HfV3C4 (space group Pm-3m) by GFN1-xTB (tight binding) => incompressibility 228 GPa